crystal  space group  method  volume [Å³/atom]
ZrTiN2Cl2  Pmm2  r2SCAN+rVV10  18
ZnGe2P2  I41/amd  r2SCAN  21
Ca2SbSI5  C2/m  r2SCAN+rVV10  38
PtPb2  I4/mmm  r2SCAN  25
tin disulfide (SnS2)  Fd-3m  r2SCAN  24
PbGeTeS  Pmn21  PBE  28
PbAlF5  C2/m  r2SCAN+rVV10  12
Mg2Mn2AsBr5  R-3m  r2SCAN+U+rVV10  25